(101̄0) surface of wurtzite ZnO with 4.5 HCl per nm² adsorbed on the bare surface, 1.34 nm² cell; r2SCAN+rVV10; mean Bader charge (added Cl bonded to 2 Zn): -0.62 e; mean Cl-Zn bond length (added Cl bonded to 2 Zn): 2.392 Å
the aqueous cleavage of the Si-N bond of Si(NHSiH3)2F-NHSiH3 (a cluster model of silicon nitride) by HF with HCl, 3 further explicit waters, etchant at 1 mol/L, its parts already together, associative path; ωB97M-V/SMD//B3LYP-D4 (remark: this method missed its lab check); electronic energy of the product complex relative to the separated reactants: -162.0 kJ/mol
Ru(0001), with a quarter layer of O in hcp hollows (2×2), surface Ru atom (bonded to 9 Ru, and to C of the adsorbate; 1.2 Å below the adsorbate-free surface's top heavy atom) beside intact adsorbed Pt(MeCp)Me3, coverage 0.99 per nm²; r2SCAN+rVV10 (remark: partly dissociated, with a bond stretched by over 18%); shortest bond length Ru-Ru: 2.59 Å; longest bond length Ru-Ru: 2.72 Å; bond length Ru-C (to the adsorbate): 2.21 Å
beta-Si3N4 in P63/m, interstitial Au, net spin 0 μB at charge +1 and 1 μB at charge 0; DD-r2SCAN (remark: from an extrapolated curve; such barriers missed their lab check, and real ones can be far lower); classical capture barrier from the configuration-coordinate curves (electron capture at charge +1): 1.16 eV
CH₂NH on N/Ti-terminated TiN(100); RPBE//rev-vdW-DF2 (remark: the same calculation in rev-vdW-DF2 missed its lab check on binding energies); harmonic free energy of adsorption at 10 Pa (200 °C): 0.74 eV; harmonic free energy of adsorption at 10 Pa (300 °C): 0.98 eV; harmonic free energy of adsorption at 10 Pa (400 °C): 1.21 eV
OH-terminated amorphous InGaZnO₄ (6.9 OH nm⁻²), surface Zn atom (bonded to 4 O, and to O of the adsorbate; 2.5 Å below the adsorbate-free surface's top heavy atom) beside reacted CO2 (turned into CHO3 (with OH from the slab, on In and Zn)), coverage 0.86 per nm²; PBEsol ΔSCF on r2SCAN+rVV10 geometries (remark: its lab check passed, but had no case like this; one small patch, and a learned potential made the glass; the surface is metastable, as it has a lower form; its calibration, in a metal, may not carry over; other products may be lower); core-level Zn 2p3/2 binding energy (from the vacuum level of the adsorbate-free surface, calibrated to one measured line): 1025.89 eV
In-Ga-Zn oxide (amorphous, 4:2:3 metal atomic ratio), O atom (bonded to 2 In and 2 Zn; 2.66 Å from the defect) at interstitial H (charge -1; as H on metal; nearest metals In at 1.9 Å, In at 1.9 Å, Ga at 2.8 Å, Ga at 2.9 Å and In at 3.2 Å); LAK on r2SCAN geometries (remark: such values missed their lab check; a learned potential made the glass; usually not the lowest form at this charge); quadrupole coupling C_Q of ¹⁷O: 2.42 MHz
Sc(acac) adsorbed on Al/Sc-terminated Al3Sc(111), acac: acetylacetonate; rev-vdW-DF2; net Bader charge on the adsorbate: 0.56 e; work function change on adsorption (one adsorbate per 1.16 nm²): -1.08 eV; highest harmonic wavenumber of the adsorbate: 3108 cm-1
gas-phase reaction Fe(PF3)5 → Fe(PF3)4 + PF3; r2SCAN-D4//PBE0-D3(BJ) (remark: this method missed its lab check); bond dissociation enthalpy at 298 K: 191.1 kJ/mol
CH3C(O)O adsorbed on Mo(110); rev-vdW-DF2; shortest bond from adsorbate C to surface Mo: 2.27 Å; shortest bond from adsorbate O to surface Mo: 2.14 Å; C-H bond length within the adsorbate: 1.10 Å; C-C bond length within the adsorbate: 1.50 Å; longest C-O bond length within the adsorbate: 1.38 Å
gas-phase reaction MoF3(OH)2 → MoF3(OH) + OH; a collision-limit estimate on ωB97M(2)//PBE0-D3(BJ) (remark: not checked against measurements); log10 of an upper bound on the high-pressure rate constant in s⁻¹ (200 °C): -19.3; log10 of an upper bound on the high-pressure rate constant in s⁻¹ (300 °C): -12.7; log10 of an upper bound on the high-pressure rate constant in s⁻¹ (400 °C): -8.0
amorphous indium gallium oxide with an atomic In:Ga ratio of 1:5, O atom (bonded to 3 Ga; 2.55 Å from the defect) at interstitial H (charge +1; as a hydroxyl; nearest metals Ga at 2.4 Å, Ga at 2.5 Å, In at 2.5 Å, Ga at 2.8 Å and Ga at 2.9 Å); r2SCAN (remark: not checked against measurements; a learned potential made the glass; without the cell's charged background, about 0.2 eV higher per unit of positive charge; with the core hole its sign may differ); initial-state O 1s binding-energy shift (relative to its element's mean in the defect-free film): 0.58 eV; initial-state O 1s binding-energy shift (relative to the same atom without the defect): 0.08 eV
single Ag atom on free-standing monolayer 1H-TaS₂ with a single Ta vacancy, where it lands, in a periodic sheet of 47 atoms; rev-vdW-DF2; work function (on the atom's side): 5.90 eV
4H-CSi, Fe_C, on the 2a site with 4 Si neighbours at a mean 1.89 Å; HSE06; distance from the Fe atom to its nearest neighbour, Si (charge 0): 2.05 Å; displacement of the Fe atom from the lattice site (charge 0): 1.12 Å; distance from the Fe atom to its nearest neighbour, C (charge -2): 2.06 Å; displacement of the Fe atom from the lattice site (charge -2): 1.71 Å
In-Ga-Zn oxide (amorphous, 3:1:1 metal atomic ratio), In atom (neighbours O at 2.06, 2.13, 2.16, 2.19 and 2.22 Å; nearest metal In at 3.22 Å; 2.58 Å from the defect) at an O vacancy holding one H (charge 0; as H on metal; the missing O was bonded to 4 In; nearest metals In at 2.1 Å, In at 2.1 Å, In at 2.6 Å, In at 2.6 Å and In at 2.9 Å); LAK on r2SCAN geometries (remark: not checked against measurements; a learned potential made the glass; it may ionize in a larger cell; the isotropic part lacks core polarization; this form is never the stable one in HSE06); isotropic ¹¹⁵In hyperfine coupling: 213 MHz; principal ¹¹⁵In hyperfine value (smallest in size): 198 MHz; principal ¹¹⁵In hyperfine value (middle in size): 199 MHz; principal ¹¹⁵In hyperfine value (largest in size): 241 MHz
dissociative ionization of gaseous Fe(CO)₄(PH₃) by electron impact to give Fe(CO)₃(PH₃) + CO⁺ + 2 e⁻; r2SCAN-D4//ωB97X-D3(BJ) (remark: not checked against measurements; the double hybrid and the other functionals disagree; a ground state's spin is unsure); thermochemical threshold energy at 0 K: 15.72 eV